Computed values

| compound | system | functional | remark | result |
|---|---|---|---|---|
| interstitial H near the interface of Al2O3 on GaN(0001) | 0.8 Å into the GaN from interface 2, the N face, (000-1), of GaN against Al2O3, bonded to 1 N at charge +1, bonded to 3 Al at charge -1 | TASK | one site in one model; its depth differs with its charge; the same calculation in HSE06 missed its lab check | +1/-1 trap level above the GaN valence band edge 2.38 eV |
| near-interface N vacancy in SiO2/GaN(1-100) | interface 2, 1.8 Å into GaN, 4×Ga coordination | r²SCAN | one site in one model; one charge is only metastable; the defect moves or rebonds away from this site; a charge may be bound only by the small cell; the same calculation in HSE06 missed its lab check | +3/+2 trap level above the GaN valence band edge -1.38 eV; +2/+1 trap level above the GaN valence band edge -0.08 eV |
| Ga dangling bond (backed by three N) with Si in place of the Ga near the interface of Si3N4 on the polar faces of GaN | 0.6 Å deep in GaN, interface 1, Ga-face (0001) GaN/Si3N4 | HISS | one site in one model; the same calculation in HSE06 missed its lab check | +1/0 trap level above the GaN valence band edge 2.92 eV |